Within SevenNet-0 (machine-learned potential), orthorhombic Ti4WN5 in Immm is found to have a lowest optical phonon at the zone centre (negative if imaginary) of -70.56 cm⁻¹.